Calculated properties

* BaCo3O4 (Cmmm): PET-OMat-S (machine-learned potential) bulk modulus 61 GPa
* Ir2Ni2GeSi (P4mm): MACE-MPA-0 (machine-learned potential) bulk modulus 222 GPa
* Zr3Ta3In2 (I4mm), on the lattice of Ta3Nb3In2: DFT-PBEsol bulk modulus 183 GPa
* Ir3RuSe8 (R-3): SevenNet-0 (machine-learned potential) bulk modulus 128 GPa
* silver scandium gallium sulfide (Ag2ScGaS4) (I-42m): DFT-r2SCAN bulk modulus 65 GPa
* Pt-Zn-Pb compound Pt2ZnPb2 (P-3m1): DFT-PBEsol bulk modulus 72 GPa
* Au-Pd-In compound AuPd4In (Cmmm): PET-OMat-S (machine-learned potential) bulk modulus 144 GPa
* potassium niobium nitride (KNbN2) (Fd-3m): DFT-PBEsol bulk modulus 98 GPa
* indium gallium sulfide (InGaS2) (P3m1): MACE-MPA-0+D3(BJ) (machine-learned potential) bulk modulus 30 GPa
* zirconium bismuth arsenide (Zr2BiAs) (R-3m): DFT-r2SCAN bulk modulus 101 GPa
* BaMnFeP2O8 (R3): CHGNet 0.3.0 (machine-learned potential) (remark: not the ground state) bulk modulus 45 GPa
* Sc-Pt-Al compound Sc2Pt2Al (Immm): PET-OMat-S (machine-learned potential) bulk modulus 126 GPa